## Zn2SSe (P-4m2), +2.4% biaxial strain in the (001) plane
PET-OMAD-S (machine-learned potential) results
strain-induced change in total energy: 5.901 meV/atom
average of the two in-plane principal stresses (tension taken as positive): 1.865 GPa

## trigonal ordered Ga0.5Al0.5Se0.5S0.5 (P3m1), -1% isotropic strain within the (0001) plane
PET-OMAD-S+D3(BJ) (machine-learned potential) results
strain-induced change in total energy: 1.706 meV/atom
average of the two in-plane principal stresses (tension taken as positive): -1.298 GPa

## monoclinic CsHF (C2/m), uniaxial [100] strain of +1.5%, laterally clamped
PET-OMAD-S (machine-learned potential) results
strain-induced change in total energy: 0.624 meV/atom
stress along the uniaxial loading direction (positive for tension): 0.564 GPa

## HfZrPtSe6 (P3m1), +1.12% shear strain between [11-20] and [1-100]
r²SCAN+D3(BJ) results
strain-induced change in total energy: 0.491 meV/atom
τ_shear: 0.583 GPa

## trigonal ordered W0.25Mo0.75S1.5Te0.5 (P3m1), +2.4% isotropic strain within the (0001) plane
rVV10 results
strain-induced change in total energy: 15.46 meV/atom
average of the two in-plane principal stresses (tension taken as positive): 4.861 GPa

## tetragonal VTlK2Se4 (I-42m), -2% uniaxial deformation along [001]
DFT (r2SCAN) results
strain-induced change in total energy: 2.060 meV/atom
stress along the uniaxial loading direction (positive for tension): -1.097 GPa

## Ca2MgN2 (C2/m), +1% biaxial strain in the (001) plane
DFT (r2SCAN) results
strain-induced change in total energy: 1.685 meV/atom
average of the two in-plane principal stresses (tension taken as positive): 1.529 GPa

## cubic tungsten (Pm-3n), +1% uniaxial deformation along [110]
MACE-MPA-0 (machine-learned potential) results
strain-induced change in total energy: 0.864 meV/atom
stress along the uniaxial loading direction (positive for tension): 1.725 GPa

## Ga5PAsSb3 (R3m), +1% uniaxial strain along [11-20]
hybrid DFT (HSE06) results
strain-induced change in total energy: 0.852 meV/atom
stress along the uniaxial loading direction (positive for tension): 1.008 GPa

## Al2BAs3 (Imm2), +1% biaxial strain in the (100) plane, other dimensions held
TM results
strain-induced change in total energy: 2.828 meV/atom
average of the two in-plane principal stresses (tension taken as positive): 2.309 GPa

## cubic RhNaCs2F6 (Fm-3m), +1.5% isotropic strain within the (001) plane
DFT (LDA) results
strain-induced change in total energy: 1.926 meV/atom
average of the two in-plane principal stresses (tension taken as positive): 1.357 GPa

## orthorhombic Si2Ge3C (Imm2), sheared by +2.25% between the [010] and [100] axes
HSEsol results
strain-induced change in total energy: 1.589 meV/atom
τ_shear: 1.292 GPa